crystal & space group & system & theory & remark & result \\
\hline
Ti diffusion along the coincidence interface of Ru(0001) with Al-terminated α-Al2O3(0001) & - & matched at 3:1 surface cells, rotated by 30°, Al2O3 strained by -1.6% and -1.6% & RPBE & the same calculation in r2SCAN missed its lab check; an idealized interface; the cell's two interfaces act on each other across the thin layer & activation energy for diffusion along [2-1-10] (including any defect formation energy) 2.88 eV; activation energy for diffusion along [01-10] (including any defect formation energy) 2.88 eV; minimum activation energy over directions, referenced to bulk diffusion -1.85 eV; Ea,gb(min) − Ea,bulk + ΔE_seg -3.12 eV \\
wurtzite AlN & P63mc & C on N's site next to Mg on Al's site, charge 0, spin 1, about Cs symmetry, nucleus: N with 4 Al at 1.89 to 1.90 Å, 2.94 Å from the atom with the most spin & PBEsol on HSE06 geometries & the ground state is unsure & ¹⁴N isotropic hyperfine coupling constant 1.98 MHz; axial part b of the ¹⁴N hyperfine interaction (A∥ = a_iso + 2b) 1.33 MHz; quadrupolar coupling constant CQ for nitrogen-14 0.16 MHz; Voronoi spin population of the atom 0.048 electrons \\
clean m-HfO2(-111) & - & O atom (bonded to C; one of 3 alike) of intact adsorbed dicobalt hexacarbonyl tert-butylacetylene, adsorbate coverage of 0.76 per nm² & r2SCAN on r2SCAN+rVV10 geometries & at best metastable, as a reacted form is lower & Bader effective charge of oxygen in the ground state -1.21 e; peak-to-peak variation of the initial-state oxygen 1s shift among like atoms 0.24 eV \\
hydrogen grain-boundary diffusion along the CSL Σ5 (210)[001] symmetric tilt boundary in face-centred cubic gold & - & - & DFT (PBEsol) & the same calculation in r2SCAN missed its lab check & segregation energy relative to the most stable site in bulk Au (negative = favourable) -0.37 eV \\